DFT results

At the HSE06 on r²SCAN geometries level, a recoiling F atom in AlF3 (α-AlF3 structure, bonded to 2 Al, 176-atom cell at 0 K, kicked about 3° off [-1010], 78° from pointing at a bonded neighbour, on a line that passes 0.2 Å from the F atom 3.4 Å ahead, one trajectory after a recoil of 20.6 eV) (remark: not checked against measurements) shows a total formation energy of the relaxed residual defects of 5.51 eV.
According to RPBE on r²SCAN geometries, the N primary knock-on atom (PKA) in BN (space group F-43m) (29.7 eV PKA bonded to 4 B, 184-atom supercell, 0 K, recoil along [0.17 -1 0.01], 48° from the direction to a bonded neighbor, impact parameter 0.6 Å relative to the N atom 3.6 Å ahead, single trajectory) (remark: not checked against measurements) has a total formation energy of the relaxed residual defects of 15.24 eV.
At the r²SCAN level, the Ga primary knock-on atom (PKA) in ordered In0.5Ga0.5As (CuAu-ordered zinc blende, PKA bonded to 4 As, 144-atom supercell, 0 K, recoil along [-0.41 -1 -0.02], 41° from the nearest bond direction, impact parameter 1.3 Å to the As atom 4.7 Å ahead, single trajectory at E_PKA = 24.8 eV) (remark: not checked against measurements) shows a total formation energy of the relaxed residual defects of 5.21 eV.
At the r²SCAN molecular dynamics level, a recoiling O atom in HfO2 (monoclinic baddeleyite structure, axes a < b < c, β = 99°, bonded to 3 Hf, 192-atom cell at 0 K, kicked about 3° off [100], 34° from pointing at a bonded neighbour, on a line that passes 1.1 Å from the O atom 2.8 Å ahead) (remark: not checked against measurements) shows a stored defect energy after relaxation (27.1 eV PKA) of 4.92 eV and a stored defect energy after relaxation (29.7 eV PKA) of 4.92 eV.
According to HSE06 on r²SCAN geometries, the Ga primary knock-on atom (PKA) in GaN (space group P63mc) (wurtzite phase, 74 eV PKA bonded to 4 N, 192 atoms, T = 0 K, launched ~3° off [11-20] and 33° off the vector to a bonded neighbor, aimed to miss the Ga atom 3.2 Å ahead by 0.2 Å, one MD run) (remark: not checked against measurements) has a total formation energy of the relaxed residual defects of 7.98 eV.
At the HSE06 on r²SCAN geometries level, the P primary knock-on atom (PKA) in GaP (space group F-43m) (PKA coordinated by 4 Ga, 144-atom supercell, 0 K, recoil direction [-0.2 -1 -0.57], 29° from the direction to a bonded neighbor, impact parameter 1.1 Å with the Ga atom 2.1 Å ahead, single trajectory, PKA energy 20.6 eV) (remark: not checked against measurements) shows a total formation energy of the relaxed residual defects of 4.33 eV.